At the DFT-r2SCAN level, LiLuO2 in I41/amd shows a mass density of 7.45 g/cm3, an E_compound − E_competing phases of 8 meV atom⁻¹ and a cohesive energy of the solid of 6.03 eV/atom. According to r²SCAN+rVV10, Ba2BeBiN in P21/m (no spin) has a calculated lowest direct bandgap of 1.28 eV. At the r²SCAN+U level, LiNiVF6 in P42nm shows a net magnetic moment μ of 0.0 μ_B/atom. At the r²SCANh level, LiAlS2 in I-42d shows an average volume per atom of 20 Å³ per atom. According to DFT-r2SCAN, lepidocrocite (FeO2H) in Cmcm has a mass density of 4.24 g/cm3, an E_compound − E_competing phases of 66 meV atom⁻¹ and a cohesive energy of the solid of 4.55 eV/atom. In experiments on it, the density is 4.09 g/cm³ (γ, lepidocrocite). At the DFT-PBE level, Tl3Lu2Br9 in P-3m1 shows an E_form of -1.4 eV/atom. According to HSEsol, InOCl in C2/m has an E_form of -1.5 eV/atom. According to r²SCAN+rVV10, CoMoTeO6 in P21212 has a net magnetic moment μ of 0.0 μ_B/atom. According to PBEsol+DMFT at 600 K with a fixed double counting, paramagnetic, MgMnNi2 in Fm-3m (double counting: fixed, kelvin: 600) has a paramagnetic DMFT band gap of 0.0 eV, a largest screened local moment along one axis from paramagnetic DMFT of 3.5 μ_B and a largest DMFT instantaneous local moment m_inst along the spin quantisation axis of 3.69 μ_B. According to DFT-r2SCAN, ScMnP in P-62m has an average volume per atom of 15 Å³ per atom. According to DFT-r2SCAN, Fe5O6Cl3 in P-3m1 has a net magnetic moment μ of 0.0 μ_B/atom. According to r²SCAN+rVV10, LaCoSi in P4/nmm has an average volume per atom of 20 Å³ per atom.